Formula & System & Method & Result \\
\hline
intermediate 2 of the aqueous Si(NH₂)₂F-NH₂ + HF₂⁻ reaction (silicon nitride cluster model, Si–N cleavage) & 3 further explicit waters, etchant at 1 mol/L, associative path; at this point: adduct & B3LYP-D4/C-PCM & Si-N distance (bond to the leaving group) 1.879 Å \\
first transition state in the aqueous cleavage of the Si-N bond of SiF3-NHSiH3 (a cluster model of silicon nitride) by OH⁻ with N(CH3)4⁺ & 3 further explicit waters, etchant at 1 mol/L, its parts already together, associative path; at this point: Si-O forms and H transfer & B3LYP-D4/C-PCM & Si-N distance (bond to the leaving group) 1.661 Å; magnitude of the imaginary frequency 54 cm-1; Si-O distance (forming bond) 2.940 Å; angle between the forming bond and the bond to the leaving group 80 degrees \\